Simulation summary

## bixbyite-structure In2O3(111) fluorinated to 3.4 F per nm², reaction In(tfac)2* + F* + Htfac(g) → In(tfac)3* + HF(g) (tfac = trifluoroacetylacetonate) at a top In atom (originally bonded to 3 O and 3 F), surface area of 1.78 nm² per cell
rev-vdW-DF2//r²SCAN+rVV10 results
remark: not checked against measurements; a state may be metastable
reaction energy of ligand uptake: 1.49 eV

## iPrOH adsorbed on Si(100)-(2×1), with one F on each dimer atom, molecular adsorption, coverage 0.85 nm⁻²
RPBE-D3//r²SCAN+rVV10 results
remark: not checked against measurements
binding energy to the surface (negative if bound): -0.48 eV

## amorphous-phase HfSiO4, reaction Si-O + CH3OH → Si-OCH3 + H-O of one molecule with one Si-O bond, attack at the Si of one SiO4 unit, 1.62 Å bond taken as typical, leaving O shared by 2 Si with a bridging angle of 133°
r²SCAN on r²SCAN+rVV10 geometries results
remark: the same calculation in r2SCAN+rVV10 missed its lab check on reaction energies; a learned potential made the glass; other bonds change too; the search is unsure in glasses with a metal
E(product) − E(empty glass) − E(free molecule): 1.18 eV

## dissociation of adsorbed CH2C(CH)CH2 into CH2C(C)CH2* and H* on Al-terminated Ni2Al3(10-11)
RPBE//rev-vdW-DF2 results
remark: not checked against measurements
energy change of the surface reaction, each species adsorbed on its own: 0.22 eV

## anatase TiO2 [I41/amd], Ti-site Ni, total magnetic moment 0 μB for q = 0 and 1 μB for q = -1
DD-r²SCAN results
remark: the same atoms are lower as another defect; such values missed their lab check
photoluminescence linewidth at 0 K for recombination of a conduction-band electron with the defect in charge state 0: 0.61 eV

## slab model of the monoclinic Hf0.5Zr0.5O2 (011) surface (P21/c, free-standing, 8 cation layers), interleaved Hf and Zr planes, top and bottom surfaces each with 1 HF adsorbed per 38 Å² cell
LDA on r²SCAN+rVV10 geometries results
remark: not checked against measurements; sensitive to the arrangement of H
magnitude of the vacuum-level step across the film: 0.07 eV

## clean Cu2O(111) slab, C atom (in CH3; bonded to 3 H, and to O of the surface) of reacted AlMe2(OiPr) (split into C4H10AlO (on Cu and O) and CH3 (on O)), 0.81 nm⁻² coverage
PBEsol ΔSCF on r²SCAN+rVV10 geometries results
remark: not checked against measurements; another termination may be more stable; the surface is metastable, as it has a lower form; includes a rearrangement of the slab; other products may be lower; less sure, as electrons probably drifted into a level that the hole pulls down
C 1s core-electron binding energy shift (ΔCEBE) relative to C attached to 3 H and Al in an isolated (CH3)2AlOCH(CH3)2 molecule: 1.65 eV

## β-Ga2O3 [C2/m], O-site Se, charge +1, spin 1/2, on the O site with 3 Ga at a mean 1.91 Å, about C1 symmetry, nucleus: Ga with 4 O at 1.82 to 1.88 Å, 2.99 Å from the atom with the most spin
HSE06 results
remark: this charge is never the stable one; the isotropic part lacks core polarization
isotropic hyperfine parameter a(⁶⁹Ga): -34.2 MHz
dipolar hyperfine coupling T(⁶⁹Ga) (A∥ = A_iso + 2T): -0.81 MHz